Task: estimate the r2SCAN meta-GGA result for a Ge dangling bond (backed by two Ge and one Si) with added H near the interface of SiO2 on relaxed Si0.25Ge0.75(001) (Si0.25Ge0.75 side of interface 2, d = 0.5 Å) (remark: one site in one model; a lower structure may be missing; the same calculation in HSE06 missed its lab check).
Answer: binding energy (positive if bound) relative to interstitial H 8.6 Å into the Si0.25Ge0.75 (Fermi level at the VBM of Si0.25Ge0.75) 2.05 eV, binding energy (positive if bound) relative to interstitial H 8.6 Å into the Si0.25Ge0.75 (Fermi level at mid-gap of Si0.25Ge0.75) 1.91 eV and binding energy (positive if bound) relative to interstitial H 8.6 Å into the Si0.25Ge0.75 (Fermi level at the CBM of Si0.25Ge0.75) 1.44 eV